## Gd3Al5O12 (space group Ia-3d)
HSE06 results
computed band gap: 5.99 eV
observed: optical gap 5.87 eV (garnet, UV/vis absorption)

## In5As4P (space group I4/m)
r²SCAN+rVV10 results
volume: 22.2 Å³/atom

## (O2)Al2F8 (space group Immm)
r²SCAN+rVV10 results
ρ: 3.19 g/cm³
energy relative to competing phases: 128 meV/atom
atomization energy per atom: 4.21 eV per atom

## Ag5PO4 (space group I-4)
r²SCAN+rVV10 results
formation energy from the elements: -0.84 eV per atom